First-principles data

| crystal | space group | method | result |
|---|---|---|---|
| BaCrSn₂Cl₈ | P-1 | r2SCAN+U+rVV10 | absolute local spin moment on Cr including SOC 3.47 μ_B |
| NaLi2Np2O7 | I4/mmm | r2SCAN meta-GGA | absolute local spin moment on Np including SOC 1.16 μ_B |